| Formula | Case | Method | Remark | Result |
|---|---|---|---|---|
| bare NiAl(110) | surface Ni atom (bonded to H, 6 Al and 4 Ni; level with the adsorbate-free surface's top heavy atom) beside intact adsorbed SiHMe3, coverage 1.08 per nm² | r²SCAN+rVV10 | - | bond length Ni-H 1.66 Å; shortest bond length Ni-Al 2.47 Å; longest bond length Ni-Al 2.51 Å; shortest bond length Ni-Ni 2.87 Å; longest bond length Ni-Ni 2.90 Å |
| clean NiSi(010) surface (indexed in Pnma with b as the shortest axis) | surface Ni atom (bonded to H and 5 Si, and to Si of the adsorbate; 0.2 Å above the adsorbate-free surface's top heavy atom) beside intact adsorbed trisilylamine, 0.89 nm⁻² coverage | r²SCAN+rVV10 | the thin slab distorts; the surface is metastable, as it has a lower form; partly dissociated, with a bond stretched by over 18%; at best metastable, as a reacted form is lower | bond length Ni-H 1.59 Å; shortest bond length Ni-Si 2.31 Å; longest bond length Ni-Si 2.73 Å; bond length Ni-Si (to the adsorbate) 2.31 Å |